PBEsol run on Mg4La2PtAg intermetallic [Amm2], neutral vacancy on the Mg sublattice (VMg) (next to 2 Ag, 5 La, 4 Mg and 1 Pt), 32-atom supercell finished: DOS near EF (about ±0.4 eV) = 0.645 states/eV per atom
r2SCAN run on MoCu2Al6 intermetallic [P-3m1], Fe atom occupying a Mo lattice site (FeMo), 1 out of 4 finished: DOS near EF (about ±0.4 eV) = 0.373 states/eV per atom, spin polarisation near the Fermi level = -8.89 %, net magnetic moment of the simulation cell (spin only) = 3.321 Bohr magnetons, max. atomic spin moment ms = 2.547 Bohr magnetons
MS-PBEl run on rubidium lithium vanadium fluoride (Rb2LiVF6) [Fm-3m], Ni atom occupying a vanadium lattice site (Ni_V), 1 out of 4 (remark: doubtful: the average over energy may be far from the value at the Fermi level itself, and can even change the other way) finished: DOS near EF (about ±0.4 eV) = 0.219 states/eV per atom
HSE06 run on ordered GeS1.5Te0.5, two-dimensional crystal finished: DOS near EF (about ±0.4 eV) = 0.166 states/eV per atom
MS1 run on zirconium niobium aluminum carbide (ZrNbAlC) [P63mc], In atom occupying an Al lattice site (InAl), 1 out of 8 finished: DOS near EF (about ±0.4 eV) = 0.330 states/eV per atom
r2SCAN run on manganese iron germanide (MnFe2Ge3) [Cmmm], In atom occupying a Ge lattice site (InGe) (site 2 of 2), 1 out of 18 finished: DOS near EF (about ±0.4 eV) = 0.518 states/eV per atom, spin polarisation near the Fermi level = 11.52 %, net magnetic moment of the simulation cell (spin only) = 38.58 Bohr magnetons, max. atomic spin moment ms = 2.772 Bohr magnetons
r2SCAN run on niobium iron boride (Nb2FeB2) [P4/mbm] finished: DOS near EF (about ±0.4 eV) = 0.353 states/eV per atom, spin polarisation near the Fermi level = 6.53 %, max. atomic spin moment ms = 2.334 Bohr magnetons
SG4 run on BaSbAs [P21/m], La substituting for Ba, 1 in 8 finished: DOS near EF (about ±0.4 eV) = 0.319 states/eV per atom